DFT results

monoclinic HfO2 (P21/c), W on Hf's site next to interstitial O, charge +1, spin 1/2, about C1 symmetry, nucleus: Hf with 7 O at 2.05 to 2.27 Å, 3.05 Å from the atom with the most spin by HSE06 (remark: this charge is never the stable one; the isotropic part lacks core polarization) => A_iso(¹⁷⁷Hf) -10.7 MHz, dipolar ¹⁷⁷Hf hyperfine coupling constant T (A∥ = a_iso + 2T) -0.36 MHz
HfZrO4 (Pc), La on Zr's site next to interstitial H, polar orthorhombic phase, Hf and Zr in alternate (001) planes, charge -1, spin 1/2, about C1 symmetry, nucleus: Hf with 7 O at 2.04 to 2.25 Å, 3.46 Å from the atom with the most spin by PBEsol on HSE06 geometries (remark: hardly checked against measurements for such a metal; this charge is never the stable one; the isotropic part lacks core polarization) => A_iso(¹⁷⁷Hf) 10.2 MHz, dipolar ¹⁷⁷Hf hyperfine coupling constant T (A∥ = a_iso + 2T) -0.47 MHz
HfSiO4 (I41/amd), Co on Hf's site, charge 0, spin 5/2, about Cs symmetry, nucleus: Hf with 8 O at 2.08 to 2.28 Å, 3.84 Å from the atom with the most spin by r2SCAN on HSE06 geometries (remark: hardly checked against measurements for such a metal; the isotropic part lacks core polarization) => A_iso(¹⁷⁷Hf) -3.27 MHz, dipolar ¹⁷⁷Hf hyperfine coupling constant T (A∥ = a_iso + 2T) -0.07 MHz